First-principles data

clean InAs(001)-β2(2×4), reaction Ga(C2H5)3(g) → Ga(C2H5)2* + C2H5* (dissociative adsorption; Ga(C2H5)2 goes to the As atom and C2H5 to the In atom) at a threefold atom at the trench's edge and the dimer atom that it bears (bare In and bare As), 2.96 nm² cell by r²SCAN+rVV10 → length of the new Ga-As bond in the product 2.40 Å, length of the new C-In bond in the product 2.19 Å